First-principles data

CaNaO10SiTi2V (space group P1, triclinic)
functional: r2SCANh
theoretical band gap: 4.15 eV

PdPtSr6 (space group Fm-3m, cubic)
functional: DFT-PBE
magnetic moment: 0.00 μB per atom

Ba2O3Pb (space group P2, monoclinic)
functional: r2SCAN+rVV10
volume: 20.1 Å³ per atom

GaP
functional: DFT-HSE06
theoretical least direct gap: 2.79 eV
measured: smallest direct gap 2.9 eV (sphalerite)

Cs2KSb (space group F-43m, cubic)
functional: r2SCAN+rVV10
theoretical band gap: 1.49 eV

monoclinic NbO(PO4) (space group P21/c)
functional: DFT-r2SCAN
remark: without LO-TO splitting
highest zone-center phonon: 1232 cm⁻¹

BaBr2O6 (space group Cm, monoclinic)
functional: optB86b-vdW
formation energy: -0.75 eV per atom
measured: BaBr2O6 (phase not stated): formation enthalpy -752.66 kJ/mol (298 K)

AsI2Sc2 (space group P-3m1, trigonal)
functional: DFT (LDA)
formation energy: -1.41 eV per atom

Ca4IrN3 (space group P21/m)
functional: DFT-PBEsol
theoretical band gap: 0.00 eV

CCdN2 (space group R-3m, rhombohedral)
functional: r2SCAN, averaged at 300 K
mean hole mass: 0.845 mₑ

Cu2SeTh2 (space group R-3m, rhombohedral)
functional: DFT-r2SCAN
formation energy: -0.80 eV per atom

Cd3Cl6S8Ti4 (space group C2/m, monoclinic)
functional: r2SCAN+D4
formation energy: -1.44 eV per atom